First-principles data

Calculations on gamma-Mg2SiO4 with a search for hops corrected in HSE06 (with a learned potential, which alone relaxed some or all structures) yield a migration barrier for interstitial H in all three directions, by HSE06 of 0.254 eV.